Computed values

As2 Hf1 Ni2 [P-3m1, #164], Pt replacing Ni (PtNi), 1 in 12
functional: r2SCAN
DOS near EF (about ±0.4 eV): 0.560 states/eV per atom

Ga1 In5 S8 [I-4, #82], neutral H interstitial defect (H_i), 28-atom cell
functional: HSE06
DOS near EF (about ±0.4 eV): 0.192 states/eV per atom

Hf1 Rh9 Sc2 [P4/mmm, #123]
functional: r²SCAN+SOC
DOS near EF (about ±0.4 eV): 0.861 states/eV per atom

In1 Mn1 Ti2 [P4/mmm, #123], Hg replacing In (HgIn), 1 in 8
functional: r²SCAN+SOC
DOS near EF (about ±0.4 eV): 0.541 states/eV per atom

Hf1 Mn1 Pd6 [P4/mmm, #123], neutral Mn vacancy (VMn), 32-atom cell
functional: r2SCAN
DOS near EF (about ±0.4 eV): 0.713 states/eV per atom
spin polarization ratio near the Fermi energy: -2.11 %
net spin magnetic moment per cell: 14.09 μB
maximum local spin moment: 4.355 μB

Ni2 Si3 [P6_3/mmc, #194]
functional: vdW-DF2
DOS near EF (about ±0.4 eV): 0.273 states/eV per atom

AuAg2Sn [I-4m2], Pd substituting for Au, 1 in 8
functional: HSE12s
DOS near EF (about ±0.4 eV): 0.200 states/eV per atom

Cr5 V3 [Im-3m, #229], Ni replacing Cr (Ni_Cr) (next to 8 Cr), 1 in 20
functional: PBEsol
DOS near EF (about ±0.4 eV): 0.803 states/eV per atom